compound & case & theory & remark & initial-state zinc 1s core-electron binding energy minus its mean value in the film without defects [eV] & defect-induced initial-state shift in the Zn 1s binding energy of the same atom [eV] \\
\hline
amorphous InGaZnO4 (a-InGaZnO4) & Zn atom (neighbours O at 2.08, 2.13, 2.15 and 2.15 Å; H at 1.58 Å; nearest metal Zn at 2.73 Å; 1.58 Å from the defect) at an O vacancy holding one H (charge -1; as H on metal; the missing O was bonded to 1 In and 3 Zn; nearest metals In at 1.4 Å, Zn at 2.2 Å, Zn at 2.4 Å, Zn at 3.0 Å and In at 3.2 Å) & r²SCAN & not checked against measurements; a learned potential made the glass; metals trap two of the electrons, and in HSE06 such forms are almost never as stable as charge +1; includes a lasting rearrangement of the glass; without the cell's charged background, about 0.2 eV higher per unit of positive charge; with the core hole its sign may differ & 0.65 & 0.37 \\